DFT results

Calculations on AlFeCo2 (Fm-3m, No. 225) ((001) biaxial strain, ε = -3%) with DFT (r2SCAN) yield a volume of 11.0 Å³/atom.